- (111) surface of platinum carrying 0.9 Br per nm² on the terrace, etch step *Pt + *Br → PtBr(g) (the Pt is an adatom, and takes Br from the terrace), 1.07 nm² surface cell: r2SCAN+rVV10 (remark: its electronic state is in doubt; the saddle may be that of another motion) Pt-Br distance at the transition state (a bond that the reaction forms) 3.88 Å, Pt-Br distance at the transition state (a bond that the reaction breaks, shorter of two) 3.22 Å, Pt-Br distance at the transition state (a bond that the reaction breaks, longer of two) 3.33 Å, lower bound on the transition state's imaginary frequency 51 cm-1